Simulation summary

HISS gives Tc substituting for Si in zinc blende GeSi (alloy with ordered site occupancy, spin-only moment 2 μ_B at charge state +1, 1 μ_B at charge state 0) (remark: such barriers missed their lab check, and real ones can be far lower) a classical capture barrier from the configuration-coordinate curves (electron capture at charge +1) of 2.31 eV, a classical capture barrier from the configuration-coordinate curves (hole capture at charge 0) of 0.11 eV and a Marcus capture barrier (hole capture at charge 0) of 0.08 eV. DD-r2SCAN gives Si substituting for N in gallium nitride GaN (overall spin moment 0 μB when the defect charge is +5, 1 μB when it is +4) (remark: it has rearranged away from the named sites; one charge is never the lowest (negative U); the same atoms are lower as another defect; an unsure charge correction; the carrier changes its orbital on the way; from an extrapolated curve; such barriers missed their lab check, and real ones can be far lower) a classical capture barrier from the configuration-coordinate curves (electron capture at charge +5) of 1.54 eV. r²SCAN predicts that a vacant Hf site in monoclinic HfO₂ (space group P2₁/c) (overall spin moment 1 μB when the defect charge is +1, 0 μB when it is 0) (remark: the same atoms are lower as another defect; the host also self-traps holes; from an extrapolated curve; such barriers missed their lab check, and real ones can be far lower) has a classical capture barrier from the configuration-coordinate curves (hole capture at charge 0) of 0.15 eV and a Marcus capture barrier (hole capture at charge 0) of 0.19 eV. DD-r2SCAN predicts that Ga on Hf's site in HfZrO4 (space group Pc) (net spin 0 μB at charge -1 and 1 μB at charge -2) (remark: one charge is never the lowest (negative U); from an extrapolated curve; such barriers missed their lab check, and real ones can be far lower) has a classical capture barrier from the configuration-coordinate curves (electron capture at charge -1) of 0.16 eV and a Marcus capture barrier (electron capture at charge -1) of 0.15 eV.